Calculated properties

With r2SCAN, we obtain for K2OsSnH6 [P3m1] a theoretical density of 2.67 g/cm³ and a cohesive energy of 2.85 eV per atom.
With r²SCAN+U, we obtain for LiNiF4 [No. 5] a theoretical density of 3.77 g/cm³ and an energy relative to competing phases of 33 meV atom⁻¹.
Calculations on SrLaMgAg [No. 216] with r2SCAN yield a theoretical density of 4.82 g/cm³, an energy relative to competing phases of 107 meV atom⁻¹, a cohesive energy of 2.68 eV per atom and a DOS at the Fermi level of 0.76 per eV per atom.
Calculations on KB5C [No. 99] with PBE yield a theoretical density of 2.47 g/cm³, an energy relative to competing phases of -59 meV atom⁻¹ and a cohesive energy of 5.85 eV per atom.